Simulation summary

According to optB88-vdW//rev-vdW-DF2, the reaction NH3* + Cl* → NH2* + HCl* on Ni/Si-terminated NiSi(010) (axes b < a < c) (remark: the same calculation in rev-vdW-DF2 missed its lab check; a lower minimum lies just before the saddle) has an activation barrier from reactants adsorbed at infinite separation of 1.32 eV.
According to r²SCAN+rVV10//rev-vdW-DF2, the elementary step *Al(CH3)2 + *RhCl3 → *Al(CH3)2Cl + *RhCl2 on the Rh(111) surface (remark: the same calculation in rev-vdW-DF2 missed its lab check; close to its periodic image, so may depend on the cell's size; only an estimate, as no saddle converged; the slab's lower magnetic state isn't used; the top lies below the separated reactants or products) has an activation barrier from reactants adsorbed at infinite separation of -0.01 eV.
At the rev-vdW-DF2 level, the reaction Ru(cymene)(tmm)* + O* → Ru(cyclo[C(C(CH3)2)CHCHC(CH3)CHCH])(tmm)* + OH* on Ru(0001) (cymene: p-cymene, tmm: trimethylenemethane) (remark: this method missed its lab check; only an estimate, as no saddle converged) shows an activation barrier from reactants adsorbed at infinite separation of 1.37 eV.
At the rev-vdW-DF2 level, NH* + O* → OH* + N* on the Si-terminated IrSi(011) surface (b < a < c) (remark: this method missed its lab check) shows an activation barrier from reactants adsorbed at infinite separation of 0.15 eV.
According to r²SCAN+rVV10//rev-vdW-DF2, the reaction Ta(N(CH3)2)2* + H* → Ta(N(CH3)2)* + HN(CH3)2* on Si-terminated TaSi2(10-12) (remark: the same calculation in rev-vdW-DF2 missed its lab check) has an activation barrier from reactants adsorbed at infinite separation of 1.38 eV.
According to optB88-vdW//rev-vdW-DF2, the reaction tmeda* + O* → CH3N(CH3)CH2CHN(CH3)CH3* + OH* on Co(0001) (tmeda: tetramethylethylenediamine) (remark: the same calculation in rev-vdW-DF2 missed its lab check; a lower path, on which other bonds change too, may exist) has an activation barrier from reactants adsorbed at infinite separation of 1.46 eV.
According to optB88-vdW//rev-vdW-DF2, ligand transfer from Al(CH3CH(CH2)CH3)3Cl* to TaCl4* giving Al(CH3CH(CH2)CH3)2Cl* and Ta(CH3CH(CH2)CH3)Cl4* on Al-terminated Al3Ta(110) (remark: the same calculation in rev-vdW-DF2 missed its lab check; the program warned about an electronic state; the surface itself rearranges) has an activation barrier from reactants adsorbed at infinite separation of 2.10 eV.
According to RPBE//rev-vdW-DF2, CH2CH(CH)O* + O* -> CH2CH(C)O* + OH* on Mo (111) has an activation barrier from reactants adsorbed at infinite separation of 1.03 eV.
According to r²SCAN+rVV10//rev-vdW-DF2, IrF6* + B* -> IrF5* + BF* on Ir (111) (remark: the same calculation in rev-vdW-DF2 missed its lab check; the saddle is only one stage's, and another may be higher; DFT didn't follow the whole path) has an activation barrier from reactants adsorbed at infinite separation of 0.55 eV.
At the RPBE//rev-vdW-DF2 level, the reaction AlH3* + ScI3* → AlH3I* + ScI2* on Al/Sc-terminated Al3Sc(111) (remark: the barrier may be too low, as DFT didn't follow the whole path) shows an activation barrier from reactants adsorbed at infinite separation of 1.28 eV.
At the RPBE//rev-vdW-DF2 level, the reaction WF* + H* → W* + HF* on W(110) (remark: probably too high; only an estimate, as no saddle converged; the top lies below the separated reactants or products) shows an activation barrier from reactants adsorbed at infinite separation of 2.21 eV.
At the RPBE//rev-vdW-DF2 level, SiH4(a) + Cl(a) → SiH3(a) + HCl(a) on NiSi2(111) (Si-terminated) (remark: only an estimate, as no saddle converged) shows an activation barrier from reactants adsorbed at infinite separation of 1.56 eV.
At the r²SCAN+rVV10//rev-vdW-DF2 level, the reaction CHCHCHO* + O* → CHCHCO* + OH* on Cu(111) (remark: the same calculation in rev-vdW-DF2 missed its lab check) shows an activation barrier from reactants adsorbed at infinite separation of 1.20 eV.
At the optB88-vdW//rev-vdW-DF2 level, the AlH(CH3)2Cl* + Rh(PF3)2* → Al(CH3)2Cl* + RhH(PF3)2* step on the (110) surface of RhAl with mixed Al/Rh termination (remark: the same calculation in rev-vdW-DF2 missed its lab check; a bond is so stretched that an adsorbate may be little more than its pieces; the barrier may be far too high, as the path may not begin at the reactant's lowest pose; only an estimate, as no saddle converged) shows an activation barrier from reactants adsorbed at infinite separation of 1.46 eV.